Calculated properties

Within r2SCAN molecular dynamics, the recoil ejection of CuBr from the surface of initially clean Cu(111) with 6.1 Br atoms added per nm² (collective kick of the CuBr unit (shared ligands in) along the surface normal, outward, 9 Cu–Cu and 2 Br–Cu bonds to the surface, Cu at −2.03 Å relative to the highest atom, 0.66 nm² cell, 0 K, one 6.232 eV trajectory) is found to have a force on the CuBr group directed back towards the surface at 20.69 fs of 1.64 eV/Å, a force on the CuBr group directed back towards the surface at 36.86 fs of 1.49 eV/Å, a force on the CuBr group directed back towards the surface at 59.95 fs of 1.51 eV/Å, a force on the CuBr group directed back towards the surface at 81.25 fs of 1.31 eV/Å, a force on the CuBr group directed back towards the surface at 106.4 fs of 1.00 eV/Å and a force on the CuBr group directed back towards the surface at 131.56 fs of 0.85 eV/Å.